Computed values

ordered Mg0.5Hg0.5Se (P-4m2) by r2SCAN+rVV10 -> formation energy per atom -0.8 eV/atom
thallium neptunium telluride Tl3NpTe4 (Cmmm) by r2SCAN+rVV10 -> formation energy per atom -0.6 eV/atom
niobium vanadium oxide NbVO4 (P21/c) by r2SCAN+U -> formation energy per atom -2.8 eV/atom
SrCuSn3 (I4mm) by r2SCAN meta-GGA -> formation energy per atom -0.3 eV/atom